When AgAu3Cd4Sb4 [P-43m] is calculated with DFT (PBE) (remark: doubtful: the cell and its end members may not have kept one structure), the mixing enthalpy with respect to F-43m AuCdSb and F-43m AgCdSb is 2.274 meV per atom.

When a neutral S-on-W antisite in a sheet of WS2 (36-atom cell, S-rich) is calculated with DFT (PBEsol), the formation energy is 3.24 eV.

When antimony substituting for niobium (site 3 of 3) in MoNb3N4 [Pmm2] (16.7% Sb substitution) is calculated with r2SCAN meta-GGA, the unit cell dimension a is 2.935 Å, the lattice constant b is 5.899 Å, the unit-cell parameter c is 5.120 Å, the mean dopant-site bond length (CN = 6) is 2.403 Å and the relative change in volume per atom is 3.929 %.

We ran MS2 on NiMnTe2(10-10) [P-3m1] (thickness t = 10.4 Å) (remark: doubtful) and found that its total magnetic moment per atom is 0.80 μB/atom.

We ran DFT (PBEsol) on Ni2Pt2MoTi [Cm] and found that its volume per atom is 13.5 Å³ per atom.

When β-quartz SiO2 is calculated with DFT (PBEsol) (remark: doubtful), the average nearest-neighbor distance ⟨d_NN⟩ is 1.613 Å and the mean bond length at the Si site for 4-fold coordination is 1.613 Å.

We ran optB88-vdW on Zr4HfN5 [R-3m] and found that its density of states within about 0.4 eV of the Fermi energy is 0.331 states/eV per atom.

When Ni2MgSn [Fm-3m] is calculated with r2SCAN meta-GGA, the density of states within about 0.2 eV of the Fermi energy is 0.481 states/eV per atom and the avg. Fermi velocity v_F is 6.695 10⁵ m/s.